Calculated properties

When triclinic C₈H₁₇NSSi in P-1, triclinic is calculated with r2SCAN+rVV10, the ⟨q$_{Bader}$⟩(N) is -1.27 e, the ⟨q$_{Bader}$⟩(H) is 0.04 e, the ⟨q$_{Bader}$⟩(Si) is 2.93 e, the ⟨q$_{Bader}$⟩(C) is -0.28 e and the ⟨q$_{Bader}$⟩(S) is -0.03 e.
We ran r2SCAN+rVV10 on Rb$_2$MgNp$_2$Se$_6$ in C2/m and found that its ⟨q$_{Bader}$⟩(Rb) is 0.81 e, its ⟨q$_{Bader}$⟩(Mg) is 1.69 e, its ⟨q$_{Bader}$⟩(Np) is 1.93 e and its ⟨q$_{Bader}$⟩(Se) is -1.19 e.
We ran r2SCAN+rVV10 on US4Cl in P-1 and found that its ⟨q$_{Bader}$⟩(U) is 2.11 e, its ⟨q$_{Bader}$⟩(S) is -0.37 e and its ⟨q$_{Bader}$⟩(Cl) is -0.62 e.
When LiSr2PuO6 in P21/c is calculated with r2SCAN+U, the ⟨q$_{Bader}$⟩(Li) is 0.91 e, the ⟨q$_{Bader}$⟩(Sr) is 1.64 e, the ⟨q$_{Bader}$⟩(Pu) is 2.66 e and the ⟨q$_{Bader}$⟩(O) is -1.14 e.
We ran r²SCAN on Ba$_3$ZnRuIrO$_9$ in P$\bar{3}$m1 and found that its ⟨q$_{Bader}$⟩(Ba) is 1.62 e, its ⟨q$_{Bader}$⟩(Zn) is 1.44 e, its ⟨q$_{Bader}$⟩(Ru) is 2.00 e, its ⟨q$_{Bader}$⟩(Ir) is 1.91 e and its ⟨q$_{Bader}$⟩(O) is -1.13 e.
We ran r2SCAN+rVV10 on AgBiP2S6 in P-1 and found that its ⟨q$_{Bader}$⟩(Ag) is 0.48 e, its ⟨q$_{Bader}$⟩(Bi) is 1.43 e, its ⟨q$_{Bader}$⟩(P) is 1.29 e and its ⟨q$_{Bader}$⟩(S) is -0.75 e.
When Ti$_4$ZnInN$_2$ in P$\bar{6}$m2 is calculated with r²SCAN, the ⟨q$_{Bader}$⟩(Ti) is 1.43 e, the ⟨q$_{Bader}$⟩(Zn) is -0.97 e, the ⟨q$_{Bader}$⟩(In) is -0.86 e and the ⟨q$_{Bader}$⟩(N) is -1.94 e.
When Sr$_2$Ru$_5$Ga$_9$ in I4/mmm is calculated with r²SCAN, the ⟨q$_{Bader}$⟩(Sr) is 1.26 e, the ⟨q$_{Bader}$⟩(Ru) is -0.69 e and the ⟨q$_{Bader}$⟩(Ga) is 0.10 e.
We ran r2SCAN+U+rVV10 on K$_2$MnI$_4$ in P2$_1$/m and found that its ⟨q$_{Bader}$⟩(K) is 0.85 e, its ⟨q$_{Bader}$⟩(Mn) is 1.15 e and its ⟨q$_{Bader}$⟩(I) is -0.71 e.
When MnGaTaO$_6$ in P4$_2$nm is calculated with r2SCAN+U, the ⟨q$_{Bader}$⟩(Mn) is 2.07 e, the ⟨q$_{Bader}$⟩(Ga) is 2.05 e, the ⟨q$_{Bader}$⟩(Ta) is 3.06 e and the ⟨q$_{Bader}$⟩(O) is -1.20 e.
When K2CuCl3 in Pnma is calculated with r2SCAN+rVV10, the ⟨q$_{Bader}$⟩(K) is 0.85 e, the ⟨q$_{Bader}$⟩(Cu) is 0.60 e and the ⟨q$_{Bader}$⟩(Cl) is -0.76 e.
When HgIn$_4$SnS$_8$ in R3m is calculated with r²SCAN, the ⟨q$_{Bader}$⟩(Hg) is 0.62 e, the ⟨q$_{Bader}$⟩(In) is 1.42 e, the ⟨q$_{Bader}$⟩(Sn) is 1.17 e and the ⟨q$_{Bader}$⟩(S) is -0.93 e.
When Cs$_2$HgSeBr$_6$ in I4/mmm is calculated with r2SCAN+rVV10, the ⟨q$_{Bader}$⟩(Cs) is 0.88 e, the ⟨q$_{Bader}$⟩(Hg) is 0.62 e, the ⟨q$_{Bader}$⟩(Se) is 0.42 e and the ⟨q$_{Bader}$⟩(Br) is -0.47 e.
When Na4Ni3Sb2O10 in C2/m is calculated with r2SCAN+U, the ⟨q$_{Bader}$⟩(Na) is 0.88 e, the ⟨q$_{Bader}$⟩(Ni) is 1.28 e, the ⟨q$_{Bader}$⟩(Sb) is 2.96 e and the ⟨q$_{Bader}$⟩(O) is -1.33 e.
We ran r²SCAN on Na$_4$Sr$_2$SiP$_4$ in Cc and found that its ⟨q$_{Bader}$⟩(Na) is 0.82 e, its ⟨q$_{Bader}$⟩(Sr) is 1.40 e, its ⟨q$_{Bader}$⟩(Si) is 1.70 e and its ⟨q$_{Bader}$⟩(P) is -1.95 e.
When SrAu3Al3 in P21/m is calculated with r²SCAN, the ⟨q$_{Bader}$⟩(Sr) is 1.45 e, the ⟨q$_{Bader}$⟩(Au) is -2.09 e and the ⟨q$_{Bader}$⟩(Al) is 1.60 e.
When ScGaSi in Cmcm is calculated with r²SCAN, the ⟨q$_{Bader}$⟩(Sc) is 1.45 e, the ⟨q$_{Bader}$⟩(Ga) is -0.36 e and the ⟨q$_{Bader}$⟩(Si) is -1.09 e.
We ran r²SCAN on In$_6$GaSn$_2$ in C2/m and found that its ⟨q$_{Bader}$⟩(In) is 0.06 e, its ⟨q$_{Bader}$⟩(Ga) is -0.10 e and its ⟨q$_{Bader}$⟩(Sn) is -0.13 e.
We ran r²SCAN on YAu$_2$In$_3$ in Pmc2$_1$ and found that its ⟨q$_{Bader}$⟩(Y) is 1.75 e, its ⟨q$_{Bader}$⟩(Au) is -1.36 e and its ⟨q$_{Bader}$⟩(In) is 0.32 e.
We ran r2SCAN+rVV10 on PtI$_2$Cl$_2$ in Cmmm and found that its ⟨q$_{Bader}$⟩(Pt) is 0.43 e, its ⟨q$_{Bader}$⟩(I) is 0.23 e and its ⟨q$_{Bader}$⟩(Cl) is -0.44 e.
When Ag$_5$Ga$_2$Al$_4$ in C2/m is calculated with r²SCAN, the ⟨q$_{Bader}$⟩(Ag) is -0.47 e, the ⟨q$_{Bader}$⟩(Ga) is -0.35 e and the ⟨q$_{Bader}$⟩(Al) is 0.77 e.
We ran r²SCAN on LaMg$_2$Cu$_2$Sn$_2$ in R$\bar{3}$m and found that its ⟨q$_{Bader}$⟩(La) is 1.45 e, its ⟨q$_{Bader}$⟩(Mg) is 1.49 e, its ⟨q$_{Bader}$⟩(Cu) is -0.63 e and its ⟨q$_{Bader}$⟩(Sn) is -1.58 e.
We ran r2SCAN+U on Tl$_3$CaNi$_2$F$_9$ in P$\bar{3}$m1 and found that its ⟨q$_{Bader}$⟩(Tl) is 0.88 e, its ⟨q$_{Bader}$⟩(Ca) is 1.67 e, its ⟨q$_{Bader}$⟩(Ni) is 1.50 e and its ⟨q$_{Bader}$⟩(F) is -0.81 e.
When BiAuF8 in P21/m is calculated with r2SCAN+rVV10, the ⟨q$_{Bader}$⟩(Bi) is 2.32 e, the ⟨q$_{Bader}$⟩(Au) is 2.21 e and the ⟨q$_{Bader}$⟩(F) is -0.57 e.